At the HSE06 level, InGaAs2 (Amm2, #38) shows a density of states N(E) averaged over approximately E_F ± 0.4 eV of 0.272 states/eV per atom.
At the WC level, neutral V_Al in Mn2Au3Al (P4mm, #99) (24-atom cell) shows a density of states N(E) averaged over approximately E_F ± 0.4 eV of 0.373 states/eV per atom, a spin polarization near the Fermi level of -17.43 %, a total spin moment m_s of the cell of 33.68 μB and a maximum site-projected spin moment of 4.234 μB.
According to r2SCAN, neutral V_La in LaFe2 (Fd-3m, #227) (24-atom cell) has a density of states N(E) averaged over approximately E_F ± 0.4 eV of 0.836 states/eV per atom, a spin polarization near the Fermi level of -52.91 % and a maximum site-projected spin moment of 2.802 μB.
At the r2SCAN+SOC level, Pt_Ag in SrAgCuSi2 (I-4m2, #119) (1 in 5) shows a density of states N(E) averaged over approximately E_F ± 0.4 eV of 0.332 states/eV per atom.
According to MS-PBEl, Mo3Al4 (I4/mmm, #139) has a density of states N(E) averaged over approximately E_F ± 0.4 eV of 0.660 states/eV per atom.
According to r2SCAN+SOC, As_Sn in ZrCuSn (P-6m2, #187) (1 in 12) has a density of states N(E) averaged over approximately E_F ± 0.4 eV of 0.423 states/eV per atom.
According to PBEsol, N_B in α-MoB2 (1 in 16) has a density of states N(E) averaged over approximately E_F ± 0.4 eV of 0.419 states/eV per atom.
According to SG4, Sc9In3O2 (P-3m1) has a density of states N(E) averaged over approximately E_F ± 0.4 eV of 0.905 states/eV per atom.